{"formula": "amorphous Al2O3 with 7.2 OH per nm²", "case": "reaction [C6H6N]* + Mo(CO)6 → [C6H6N]Mo(CO)5* + CO at a full inhibitor layer of aniline (bound by aniline + OH* → C6H6N* + H2O; 4.5 per nm²), less one molecule per cell,, 1.11 nm² cell", "xc": "ωB97M-V//r²SCAN+rVV10", "remark": "not checked against measurements; one patch of a glass that a learned potential made; the slab has a lower form", "transition-state energy referenced to the reactants at infinite separation [eV]": 1.05, "surface reaction barrier starting from the adsorbed state [eV]": 1.55, "ΔE, separated reactants → adsorbed products [eV]": 0.21, "ΔE_rxn (separated reactants → separated products) [eV]": 0.22}
{"formula": "bare Ru(0001) slab", "case": "reaction [C4H9S]* + RuCp2 → C5H5* + [C4H9S]Ru(C5H5) (RuCp2 = bis(cyclopentadienyl)ruthenium) at a full inhibitor layer of butanethiol (bound by BuSH → C4H9S* + ½ H2; 5.7 per nm²), in-plane cell area 1.57 nm²", "xc": "rev-vdW-DF2//r²SCAN+rVV10", "remark": "not checked against measurements; a higher saddle may lie on the way; an inhibitor lifts off the surface, over an unknown barrier; from a constrained structure, not a true saddle; includes a rearrangement of the surface; the top may be a constrained point on the way into the layer", "transition-state energy referenced to the reactants at infinite separation [eV]": 3.96, "surface reaction barrier starting from the adsorbed state [eV]": 4.48}
{"formula": "dried non-crystalline SiO2 featuring exposed, strained Si sites and free OH groups at an areal density of 1.4 nm⁻²", "case": "reaction [C2H6N]* + MoCl5 → Cl* + [C2H6N]MoCl4 at a full inhibitor layer of (dimethylamino)trimethylsilane (bound by SiMe3(NMe2) → SiC3H9* + C2H6N*; 0.7 per nm²), in-plane cell area 1.45 nm²", "xc": "optB88-vdW//r²SCAN+rVV10", "remark": "not checked against measurements; one patch of a glass that a learned potential made; the slab has a lower form", "transition-state energy referenced to the reactants at infinite separation [eV]": 0.59, "surface reaction barrier starting from the adsorbed state [eV]": 1.72, "ΔE, separated reactants → adsorbed products [eV]": -0.85, "ΔE_rxn (separated reactants → separated products) [eV]": -0.17}
{"formula": "bare Mo(110)", "case": "reaction MoOF4 → MoOF3* + F* at a full inhibitor layer of bis(dimethylamino)dimethylsilane (bound by SiMe2(NMe2)2 → SiC6H17N2* + ½ H2; 2.0 per nm²), 1.54 nm² cell", "xc": "optB88-vdW//r²SCAN+rVV10", "remark": "not checked against measurements; its electronic state is in doubt; the inhibitors move aside, over an unknown barrier", "transition-state energy referenced to the reactants at infinite separation [eV]": -3.32, "surface reaction barrier starting from the adsorbed state [eV]": 0.24}
{"formula": "bare W(110) slab", "case": "reaction [S]* + Hf(OtBu)4 → OtBu* + [S]Hf(OtBu)3* (Hf(OtBu)4 = tetrakis(tert-butoxo)hafnium) at a full inhibitor layer of butanethiol (bound by BuSH → C4H9* + S* + ½ H2; 2.7 per nm²), in-plane cell area 1.48 nm²", "xc": "optB88-vdW//r²SCAN+rVV10", "remark": "not checked against measurements", "transition-state energy referenced to the reactants at infinite separation [eV]": 1.35, "surface reaction barrier starting from the adsorbed state [eV]": 2.64, "ΔE, separated reactants → adsorbed products [eV]": 0.83, "ΔE_rxn (separated reactants → separated products) [eV]": 4.27}
{"formula": "wurtzite CoO(0001) with 5.7 bridging OH per nm² (a model of native cobalt oxide)", "case": "reaction O-H* + HfCp(OMe)3 → O-Hf(OMe)3* + CpH (HfCp(OMe)3 = (cyclopentadienyl)trimethoxohafnium), in-plane cell area 1.40 nm²", "xc": "r²SCAN+rVV10", "remark": "this method missed its lab check on barriers; other bonds change too", "transition-state energy referenced to the reactants at infinite separation [eV]": -1.55}
{"formula": "amorphous Si3N4 surface with 4.3 NH2 nm⁻² and 4.3 NH nm⁻²", "case": "reaction N-H* + Hf(NO3)4 → N-Hf(NO3)3* + HNO3 at a full inhibitor layer of acetylacetone (enol) (bound by Hacac + NH2* → C5H7O2* + NH3; 3.4 per nm²), less one molecule per cell,, in-plane cell area 1.16 nm²", "xc": "optB88-vdW//r²SCAN+rVV10", "remark": "not checked against measurements; from a constrained structure, not a true saddle; its edge-sharing tetrahedra may be unusually reactive; one patch of a glass that a learned potential made; the slab has a lower form; the true top may be higher", "transition-state energy referenced to the reactants at infinite separation [eV]": 0.90, "surface reaction barrier starting from the adsorbed state [eV]": 2.73, "shift of the transition-state energy by the inhibitor, inhibited less uninhibited surface, each at its best site [eV]": 1.72}
{"formula": "Si2N2O in non-crystalline form", "case": "reaction Si-O + NH3 → Si-NH2 + H-O of one molecule with one Si-O bond, scission of a representative 1.64 Å bond, with 1 O and 3 N around the attacked silicon and 2 Si subtending 114° at the leaving oxygen", "xc": "rev-vdW-DF2 on r²SCAN+rVV10 geometries", "remark": "barely checked against measurements; a learned potential made the glass; probably about 0.2 eV too low, to judge by coupled cluster on molecules; the attacked bond doesn't fully break", "TS energy (relative to the isolated molecule and bare glass) [eV]": 2.81}
{"formula": "amorphous MoO3 with an OH density of 4.1 nm⁻², as a model of native Mo oxide", "case": "reaction Hf(NMe2)4 → Hf(NMe2)3* + NMe2* (Hf(NMe2)4 = tetrakis(dimethylamido)hafnium) at a full inhibitor layer of aniline (bound by aniline + OH* → C6H6N* + H2O; 2.7 per nm²), in-plane cell area 1.46 nm²", "xc": "HSE06-D3(BJ)//r²SCAN+rVV10", "remark": "not checked against measurements; a structure isn't fully relaxed; from a constrained structure, not a true saddle; one patch of a glass that a learned potential made", "transition-state energy referenced to the reactants at infinite separation [eV]": -1.51, "surface reaction barrier starting from the adsorbed state [eV]": 0.46, "shift of the transition-state energy by the inhibitor, inhibited less uninhibited surface, each at its best site [eV]": -0.70}
{"formula": "bare Pt(111) slab", "case": "reaction Hf(NMe2)4 → Hf(NMe2)3* + NMe2* (Hf(NMe2)4 = tetrakis(dimethylamido)hafnium) at a full inhibitor layer of butanethiol (bound by BuSH → C4H9S* + ½ H2; 5.4 per nm²), in-plane cell area 1.67 nm²", "xc": "optB88-vdW//r²SCAN+rVV10", "remark": "not checked against measurements; a surface atom is drawn up, over an unknown barrier; from a constrained structure, not a true saddle", "transition-state energy referenced to the reactants at infinite separation [eV]": 2.62, "surface reaction barrier starting from the adsorbed state [eV]": 3.44, "shift of the transition-state energy by the inhibitor, inhibited less uninhibited surface, each at its best site [eV]": 5.29}
{"formula": "a-HfO2 slab with 6.7 surface OH per nm²", "case": "reaction O-H* + Hf(NMe2)4 → O-Hf(NMe2)3* + HNMe2 (Hf(NMe2)4 = tetrakis(dimethylamido)hafnium) at a full inhibitor layer of hexafluoroacetylacetone (enol) (bound by Hhfac + OH* → C5HO2F6* + H2O; 2.5 per nm²), in-plane cell area 1.19 nm²", "xc": "optB88-vdW//r²SCAN+rVV10", "remark": "not checked against measurements; a surface atom is drawn up, over an unknown barrier; an unconfirmed saddle; one patch of a glass that a learned potential made", "transition-state energy referenced to the reactants at infinite separation [eV]": 1.26, "surface reaction barrier starting from the adsorbed state [eV]": 2.17, "shift of the transition-state energy by the inhibitor, inhibited less uninhibited surface, each at its best site [eV]": 3.27}
{"formula": "organosilicate glass (SiCOH) with 25% of the bridging O atoms replaced by CH2 (Si32C16O48H32 supercell)", "case": "reaction Si-O + HBr → Si-Br + H-O of one molecule with one Si-O bond, attack on Si bonded to 4 O, cleaving one typical 1.62 Å bond to O that bridges 2 Si at 136°", "xc": "r²SCAN+rVV10", "remark": "barely checked against measurements; the glass is a bond-switching model; probably about 0.2 eV too low, to judge by coupled cluster on molecules; the attacked bond doesn't fully break", "TS energy (relative to the isolated molecule and bare glass) [eV]": 1.40, "activation barrier ΔE‡ referenced to the molecule's most stable precursor state at the bond [eV]": 1.07}
{"formula": "hydroxylated ZrO2(-111) in the monoclinic phase, with 4.5 bridging OH/nm²", "case": "reaction [C2H3O2]* + MoCl5 → Cl* + [C2H3O2]MoCl4* at a full inhibitor layer of acetic acid (bound by AcOH + OH* → C2H3O2* + H2O; 4.5 per nm²), in-plane cell area 1.33 nm²", "xc": "r²SCAN+rVV10", "remark": "not checked against measurements; an unconfirmed saddle; other bonds change too", "transition-state energy referenced to the reactants at infinite separation [eV]": -0.12, "surface reaction barrier starting from the adsorbed state [eV]": 0.59}
{"formula": "bare Cu(111)", "case": "reaction HfCp(NMe2)3 → C11H22HfN3* + H* (by C-H scission; HfCp(NMe2)3 = (cyclopentadienyl)tris(dimethylamido)hafnium) at a full inhibitor layer of diethyl sulfide (bound by Et2S → C4H9S* + ½ H2; 2.7 per nm²), less one molecule per cell,, 1.48 nm² cell", "xc": "r²SCAN+rVV10", "remark": "not checked against measurements; an unconfirmed saddle", "transition-state energy referenced to the reactants at infinite separation [eV]": -0.13, "surface reaction barrier starting from the adsorbed state [eV]": 0.86, "shift of the transition-state energy by the inhibitor, inhibited less uninhibited surface, each at its best site [eV]": 0.51}
{"formula": "clean TiN(100) surface", "case": "reaction [C6H6N]* + Ru(tmm)(CO)3 → [C6H6N]Ru(tmm)(CO)2* + CO (Ru(tmm)(CO)3 = tricarbonyl(trimethylenemethane)ruthenium) at a full inhibitor layer of aniline (bound by aniline → C6H6N* + ½ H2; 4.5 per nm²), less one molecule per cell,, in-plane cell area 1.78 nm²", "xc": "r²SCAN+rVV10", "remark": "not checked against measurements; an unconfirmed saddle", "transition-state energy referenced to the reactants at infinite separation [eV]": 1.88, "surface reaction barrier starting from the adsorbed state [eV]": 2.31}
{"formula": "a-Ta2O5 slab with 4.7 surface OH per nm²", "case": "reaction O-[C4H12NSi]* + Hf(NMe2)4 → O-Hf(NMe2)3* + [C4H12NSi]NMe2 (Hf(NMe2)4 = tetrakis(dimethylamido)hafnium) at a full inhibitor layer of bis(dimethylamino)dimethylsilane (bound by SiMe2(NMe2)2 + H* → SiC4H12N* + C2H7N; 3.1 per nm²), less one molecule per cell,, in-plane cell area 1.27 nm²", "xc": "rev-vdW-DF2//r²SCAN+rVV10", "remark": "not checked against measurements; from a constrained structure, not a true saddle; one patch of a glass that a learned potential made; other bonds change too; the slab has a lower form; the true top may be higher", "transition-state energy referenced to the reactants at infinite separation [eV]": 0.71, "surface reaction barrier starting from the adsorbed state [eV]": 1.35}